Calculated properties

Crystal; Symmetry; Case; Method; Remark; Result
alpha-Al2O3; R-3c; zirconium dopant on an aluminum site complexed with a zirconium dopant on an aluminum site, in its lowest form at each charge; DFT-HSE06; "the spin is unsure; the supercell may bias an open shell's anisotropy; its two charges lie on unlike sites or axes; not checked against measurements"; "ε(0/-1) − E_VBM at ΔV/V = -1.5% (hydrostatic) 6.678 eV; ε(0/-1) − E_VBM at ΔV/V = +1.5% (hydrostatic) 6.517 eV; Fermi level above EV at which the stable charge state changes between 0 and -1, with -2% biaxial strain in the (001) plane 6.328 eV; Fermi level above EV at which the stable charge state changes between 0 and -1, with +2% biaxial strain in the (001) plane 6.611 eV; thermodynamic transition level (0/-1) relative to the valence band maximum, uniaxial stress along [100] giving -1% strain, energetically preferred orientation 6.531 eV; thermodynamic transition level (0/-1) relative to the valence band maximum, uniaxial stress along [100] giving +1% strain, energetically preferred orientation 6.554 eV"
4H-SiC; P63mc; phosphorus dopant on a silicon site complexed with a native carbon interstitial, in its lowest form at each charge; DFT-HSE06; not checked against measurements; "ε(0/-1) − E_VBM at ΔV/V = -1.5% (hydrostatic) 2.025 eV; ε(0/-1) − E_VBM at ΔV/V = +1.5% (hydrostatic) 2.003 eV; Fermi level above EV at which the stable charge state changes between 0 and -1, with -2% biaxial strain in the (001) plane 1.934 eV; Fermi level above EV at which the stable charge state changes between 0 and -1, with +2% biaxial strain in the (001) plane 1.892 eV; thermodynamic transition level (0/-1) relative to the valence band maximum, uniaxial stress along [100] giving -1% strain, energetically preferred orientation 1.919 eV; thermodynamic transition level (0/-1) relative to the valence band maximum, uniaxial stress along [100] giving +1% strain, energetically preferred orientation 1.961 eV"
HfO2; Pca21; fluorine dopant on an oxygen site complexed with an yttrium dopant on a hafnium site, in its lowest form at each charge; DFT-HSE06; "the supercell may bias an open shell's anisotropy; not checked against measurements"; "ε(+1/0) − E_VBM at ΔV/V = -1.5% (hydrostatic) 0.427 eV; ε(+1/0) − E_VBM at ΔV/V = +1.5% (hydrostatic) 0.457 eV; Fermi level above EV at which the stable charge state changes between +1 and 0, with -2% biaxial strain in the (001) plane 0.427 eV; Fermi level above EV at which the stable charge state changes between +1 and 0, with +2% biaxial strain in the (001) plane 0.448 eV; CTL (+1/0) referenced to the valence band edge at -1% strain, uniaxial loading along [100] 0.460 eV; CTL (+1/0) referenced to the valence band edge at +1% strain, uniaxial loading along [100] 0.428 eV"
w-AlN; -; oxygen dopant on a nitrogen site complexed with a sulfur dopant on a nitrogen site, in its lowest form at each charge; DFT-HSE06; "the pair may not be bound; its two charges lie on unlike sites or axes; not checked against measurements"; "ε(+2/0) − E_VBM at ΔV/V = -1.5% (hydrostatic) 4.361 eV; ε(+2/0) − E_VBM at ΔV/V = +1.5% (hydrostatic) 4.254 eV; Fermi level above EV at which the stable charge state changes between +2 and 0, with -2% biaxial strain in the (001) plane 4.504 eV; Fermi level above EV at which the stable charge state changes between +2 and 0, with +2% biaxial strain in the (001) plane 4.079 eV; thermodynamic transition level (+2/0) relative to the valence band maximum, uniaxial stress along [100] giving -1% strain, energetically preferred orientation 4.327 eV; thermodynamic transition level (+2/0) relative to the valence band maximum, uniaxial stress along [100] giving +1% strain, energetically preferred orientation 4.238 eV"